compound & case & theory & remark & result \\
\hline
amorphous oxide of Ga and Zn in the atomic ratio 5:1 & Ga atom (bonded to 5 O at 1.85 to 2.21 Å), pristine, quenched model 5 & LAK on r²SCAN geometries & such values missed their lab check; a learned potential made the glass & ⁷¹Ga NMR quadrupolar coupling parameter C_Q -22.4 MHz \\
amorphous oxide of In and Ga in the atomic ratio 1:5 & Ga atom (bonded to 4 O; 2.73 Å from the defect) at an O vacancy holding one H (charge +1; as H on metal; the missing O was bonded to 1 In and 2 Ga; nearest metals Ga at 1.6 Å, In at 2.3 Å, Ga at 2.7 Å, Ga at 2.9 Å and Ga at 3.2 Å) & HSE06 on r²SCAN geometries & such values missed their lab check; a learned potential made the glass; includes a lasting rearrangement of the glass & ⁷¹Ga NMR quadrupolar coupling parameter C_Q 17.1 MHz \\
Ga2O3 (amorphous) & Ga atom (bonded to 5 O; to 4 O without the defect; 3.83 Å from the defect) at interstitial H (charge -1; as a hydroxyl; nearest metals Ga at 2.4 Å, Ga at 2.5 Å, Ga at 2.7 Å, Ga at 2.7 Å and Ga at 2.8 Å) & r2SCAN meta-GGA & such values missed their lab check; a learned potential made the glass; metals trap two of the electrons & ⁷¹Ga NMR quadrupolar coupling parameter C_Q -18.6 MHz; quadrupole asymmetry parameter η 0.80 \\
amorphous Ga-Zn oxide (Ga:Zn = 2:1) & Ga atom (with a share of the trapped electrons; neighbours O at 1.90, 1.92 and 1.94 Å; nearest metal Zn at 2.35 Å; 1.39 Å from the defect) at an O vacancy with one H 4.1 Å away (charge -1; as H on metal; the missing O was bonded to 2 Ga and 1 Zn; the metals nearest to the vacant site are Zn at 1.3 Å, Ga at 1.4 Å, Ga at 2.5 Å, Ga at 3.3 Å and Ga at 3.7 Å) & LAK on r²SCAN geometries & such values missed their lab check; a learned potential made the glass; metals trap two of the electrons; includes a lasting rearrangement of the glass & ⁷¹Ga NMR quadrupolar coupling parameter C_Q -27.6 MHz; quadrupole asymmetry parameter η 0.11 \\
amorphous Ga-Zn oxide (Ga:Zn = 1:1) & Ga atom (with a share of the trapped electrons; neighbours O at 1.91, 1.91 and 1.94 Å; nearest metal Ga at 2.49 Å; 1.78 Å from the defect) at an O vacancy holding one H (charge -1; as H on metal; the missing O was bonded to 2 Ga and 1 Zn; nearest metals Ga at 1.2 Å, Ga at 1.8 Å, Zn at 2.1 Å, Ga at 3.4 Å and Ga at 3.7 Å) & r2SCAN meta-GGA & such values missed their lab check; a learned potential made the glass; metals trap two of the electrons & ⁷¹Ga NMR quadrupolar coupling parameter C_Q -21.6 MHz; quadrupole asymmetry parameter η 0.49 \\
amorphous oxide of In and Ga in the atomic ratio 1:2 & Ga atom (bonded to 4 O; to 5 O without the defect; 1.93 Å from the defect) at an O vacancy (charge +2; the missing O was bonded to 3 Ga; nearest metals Ga at 1.9 Å, Ga at 2.2 Å, Ga at 2.6 Å, In at 2.8 Å and Ga at 3.1 Å) & r2SCAN meta-GGA & such values missed their lab check; a learned potential made the glass; includes a lasting rearrangement of the glass & ⁷¹Ga NMR quadrupolar coupling parameter C_Q -8.7 MHz; quadrupole asymmetry parameter η 0.39 \\
amorphous In-Ga-Zn-O (In:Ga:Zn = 1:4:1) & Ga atom (bonded to 5 O; 3.58 Å from the defect) at an O vacancy holding two H (charge 0; as two H on metals; the missing O was bonded to 1 In, 1 Ga and 1 Zn; nearest metals Ga at 1.7 Å, Zn at 2.1 Å, In at 2.3 Å, Ga at 3.3 Å and Ga at 3.7 Å) & r2SCAN meta-GGA & such values missed their lab check; a learned potential made the glass & ⁷¹Ga NMR quadrupolar coupling parameter C_Q 14.9 MHz; quadrupole asymmetry parameter η 0.56 \\